Computed values

compound	space group	case	theory	remark	result
tetragonal YScRuAg	P4mm, #99	neutral B interstitial, 32 atoms per supercell, pure elements as reference	DFT-HSE06	doubtful: it includes the strain energy of another functional's geometry	formation energy E_f 0.8 eV
hexagonal LaBr3	P63/m	(0001) surface, 15.6 Å film	DFT-HSE06	-	surface energy 0.3 J/m2
hexagonal PtCu₃(0001) surface	P6₃/mmc, #194	8.4 Å thick film	r2SCAN+SOC	-	D(E) averaged from about 0.2 eV below to about 0.2 eV above EF 0.390 states/eV per atom
orthorhombic FeCo₃Pd₃(100) surface	Imm2, #44	5.3 Å thick film	DFT-HSE06	-	theoretical band-gap energy 0.0 eV
monoclinic BaSe₂O₅	C2/c, #15	-	OFR2	-	me* 1.23 m_0
scheelite ZrGeO₄	-	Ni substituting for Ge, 1 of 4 replaced	M05	doubtful: the run may have ended in a false, metastable or unconverged electronic or spin state	theoretical maximum bandgap in the neighbourhood of the Fermi energy 3.175 eV; total spin magnetic moment of the cell 2 μ_B; highest spin moment of any atom 1.576 μ_B
B1 CaO	-	Ge substituting for O, Ge doping level: 12.5%	WC	-	total spin magnetic moment of the cell 2 μ_B; highest spin moment of any atom 1.362 μ_B
tetragonal VCoNi₂	P4/mmm, #123	-	PBEsol+DMFT	-	maximum long-time d-shell magnetic moment in the paramagnetic phase 0.208 μ_B; maximum equal-time d-shell moment 1.876 μ_B; QP mass enhancement 1.397